Computed values

| Formula | Symmetry | System | Method | Remark | Result |
|---|---|---|---|---|---|
| AlCl3 on fluorinated cubic bixbyite Y2O3(111) at 9.3 F nm⁻² | - | 0.52 intact molecules per nm² | RPBE-D3//r2SCAN+rVV10 | not checked against measurements; one of several forms of this termination | adsorption energy referenced to half a gas-phase Al2Cl6 molecule -1.98 eV |
| CO2 adsorbed on freestanding monolayer h-BN | - | 0.74 intact molecules per nm² | r2SCAN+rVV10 | not checked against measurements | E_ads (negative for stable adsorption) -0.18 eV |
| gallium arsenide GaAs | F-43m, #216 | nickel interstitial at the Ga-core 30-degree Shockley partial, Burgers vector 1/6⟨112⟩, line along ⟨110⟩, glide plane (111), core structure: glide set, with its core atoms paired along the line, one defect per 16.0 Å of line | HSE06 on r2SCAN geometries | not checked against measurements | most stable charge state at the dislocation core with the Fermi level at mid-gap 0.00 e; most stable charge state in the bulk with the Fermi level at mid-gap 0.00 e; ε(+1/0) − E_VBM,bulk at the core 0.67 eV; +1/0 charge-state transition energy in the bulk crystal, away from the dislocation, referenced to the bulk valence band edge 0.60 eV |
| adsorbed CHCHC on the Ru/Si-terminated (110) surface of CsCl-type RuSi | - | - | optB88-vdW//rev-vdW-DF2 | the same calculation in rev-vdW-DF2 missed its lab check | E_f (vs. CH4(g), H2(g)) 3.79 eV |
| the gas-phase dissociative electron attachment e⁻ + TiCl(OMe)3 → TiCl(OMe)2 + OCH3⁻ | - | - | PBE0-D3(BJ)//ωB97X-D3(BJ) | not checked against measurements | 0 K thermochemical threshold energy 2.45 eV |
| interstitially incorporated N2 molecule in amorphous InGaZnO4 prepared by melt quenching at 270 K/ps | - | charge 0, as an N2 molecule, with N bonded to In at 2.62 Å, and N bonded to no metal | r2SCAN | a learned potential made the glass | internuclear separation of the bonded N–N pair 1.094 Å; highest defect-mode frequency in the harmonic, fixed-host approximation 2385 cm-1; mean q_Bader of that N -0.02 e |
| TiO2 in the rutile structure with Sn occupying 1 of the Ti sites in 8 formula units | - | pseudomorphic (101) film on SnO2, P1 symmetry, referred to the ideal rutile axes | PBEsol on r2SCAN+rVV10 geometries | not checked against measurements; for one orientation of the dopants | mean Born effective charge Z*aa of O -2.64 e; site-averaged b-axis Born effective charge of oxygen -2.63 e; mean Z*cc(O) -3.48 e |
| the coincidence interface of Ir(111) with bcc Ta(110) | - | matched at 6:5 surface cells, rotated by 19.5°, Ta strained by 0.8% and -1.3% | r2SCAN | an idealized interface | shortest Ir–Ta interatomic distance across the interface 2.51 Å |
| dried non-crystalline SiO2 with strained, surface-exposed Si and free OH at an areal density of 1.4 nm⁻² | - | surface Si atom (bonded to 3 O, and to N of the adsorbate; 1.4 Å below the adsorbate-free surface's top heavy atom) beside reacted Mo(NMe2)4 (split into C6H18MoN3 (on O) and C2H6N (on Si)), coverage = 0.69/nm2 | r2SCAN on r2SCAN+rVV10 geometries | one small patch, and a learned potential made the glass; the surface is metastable, as it has a lower form; other products may be lower | ground-state Bader charge of Si 3.19 e |
| bare Si(100), with buckled dimers (p(2×2)) | - | C atom (bonded to 3 H and Si; one of 3 alike) of intact adsorbed SiMe3Cl, coverage 0.85 per nm² | r2SCAN ΔSCF on r2SCAN+rVV10 geometries | its lab check passed, but had no case like this; at best metastable, as a reacted form is lower | EB(C 1s) (adsorbate-free surface E_vac = 0, calibrated to one experimental line) 289.87 eV |
| non-crystalline In–Ga–Zn oxide with [In]:[Ga]:[Zn] = 1:4:1 | - | O atom (bonded to 1 In and 2 Ga; 3.69 Å from the defect) at interstitial H (charge -1; as a hydroxyl; nearest metals Ga at 2.4 Å, Ga at 2.5 Å, Ga at 2.9 Å, In at 3.1 Å and Ga at 3.3 Å) | r2SCAN | such values missed their lab check; a learned potential made the glass; metals trap two of the electrons, and in HSE06 such forms are almost never as stable as charge +1 | ¹⁷O quadrupole coupling constant (C_Q) 5.38 MHz; asymmetry parameter η of the electric field gradient tensor 0.21 |
| C | Fd-3m | O on C's site next to a vacancy of C, charge -2, spin 1, about Cs symmetry, nucleus: C with 4 C at 1.54 to 1.55 Å, 4.42 Å from the atom with the most spin, mean of 2 alike | HSE06 | - | isotropic ¹³C hyperfine coupling constant 13.6 MHz; anisotropic ¹³C HFC A_aniso (A∥ = A_iso + 2A_aniso) 1.69 MHz; N↑ − N↓ in the atom's Voronoi cell 0.026 electrons; net s-electron spin within the atom's projector augmented-wave sphere 0.004 electrons; p-projected spin magnetization within the atom's PAW sphere 0.016 electrons |
| S_Zr in free-standing monolayer 1T-ZrS2 | - | - | dielectric-dependent range-separated hybrid r2SCAN | one charge is never the lowest in HSE06 (negative U); such values missed their lab check | (0/-) charge transition level above the VBM 2.28 eV; (0/-) charge transition level below the CBM 0.58 eV; (0/-1) charge transition level relative to the vacuum level -5.23 eV; (-/2-) charge transition level above the VBM 2.12 eV; (-/2-) charge transition level below the CBM 0.74 eV; (-1/-2) charge transition level relative to the vacuum level -5.39 eV |
| gaseous Hf(OEt)⁺ | - | cation of: ethoxohafnium | ωB97M-V//ωB97X-D3(BJ) | - | spin multiplicity of the ground state 1 |
| amorphous In-Ga oxide (In:Ga = 3:1) | - | O atom (bonded to 3 In and 1 Ga at 2.09 to 2.13 Å), defect-free, quenched sample 1 | r2SCAN with semicore states | such values missed their lab check; a learned potential made the glass | ¹⁷O quadrupole coupling constant (C_Q) 1.71 MHz |
| baddeleyite (ZrO2) | - | Ge at the Zr position next to an interstitial F atom, charge -3, atom: O with 1 Ge at 1.94 Å, 2 Zr at 2.07 to 2.12 Å and 1 F at 2.47 Å, 1.9 Å from the defect | r2SCAN ΔSCF | such values missed their lab check | O 1s XPS chemical shift vs. the equivalent site in the defect-free crystal -0.68 eV; O 1s core-level shift with respect to the site-averaged pristine bulk value -0.91 eV; initial-state contribution to the O 1s core-level shift relative to the same site in the perfect crystal -0.59 eV; final-state contribution to the O 1s core-level shift relative to the same site in the perfect crystal -0.09 eV |